1. Ga2 In2 Se3 Te1 (Cm), ε_biax = +1% in the (100) plane: LDA E_strain 1.442 meV per atom, average in-plane stress (σ_xx + σ_yy)/2 (tensile > 0) 0.820 GPa
2. VRuPt2 (P4/mmm): rev-vdW-DF2+SOC net spin moment 0.06 μB per atom
3. Si7 Sn1 (Pmm2): PET-OMAD-S (machine-learned potential) Hill shear modulus 41.51 GPa, isotropic Young's modulus in the Voigt–Reuss–Hill (VRH) scheme 106.0 GPa, Poisson's ratio (Voigt–Reuss–Hill average) 0.277, H_V (empirical estimate) 6.268 GPa, polycrystalline longitudinal elastic wave velocity v_l 6.648 km/s, isotropic aggregate V_S 3.695 km/s
4. chalcopyrite AgTlSe2 (I-42d): AM05 formation energy per atom -0.17 eV/atom
5. Mo1 Ti2 (C2/m): LDA density of states within about 0.2 eV of the Fermi energy 1.371 states/eV per atom, mean magnitude of the group velocity on the Fermi surface 2.821 10⁵ m/s, intraband plasma frequency ω_p (isotropic average) 4.995 eV, product of resistivity and electron mean free path, averaged over directions 7.238 10⁻¹⁶ Ω m²
6. Mo1 Pt4 W1 (P4/mmm): SevenNet-l3i5 (machine-learned potential) lowest zone-center optical phonon frequency (negative if imaginary) 42.07 cm^-1
7. Pt1 Rh4 (I4/m): HSE06 formation energy per atom -0.02 eV/atom
8. Al5 Hf1 (Cmmm), [001] axis strained uniaxially by +1%: r2SCAN lattice parameter a 4.010 Å, length of lattice vector b 12.52 Å, length of lattice vector c 3.990 Å, density 5.194 g/cm3, average nearest-neighbour interatomic distance 2.825 Å, shortest Hf–neighbor distance in the first coordination shell 2.829 Å
9. CaTiO₃ (calcium titanium oxide) (Imma): LDA computed smallest direct gap 2.319 eV; vs measured: CaTiO3 (orthorhombic perovskite, Pnma): smallest direct gap = 3.5 eV (Gamma-Gamma, approximate)
10. LaAlTe2 (Pm): LDA lowest zone-center optical phonon frequency (negative if imaginary) 78.01 cm^-1
11. As1 S2 Sb2 (C2/m): r2SCAN computed smallest direct gap 0.597 eV
12. K2 Nb1 O6 Ta1 (Imm2): r2SCAN computed band-gap energy 2.50 eV; vs measured: KTa0.5Nb0.5O3 (alloy): band gap = 3.6 eV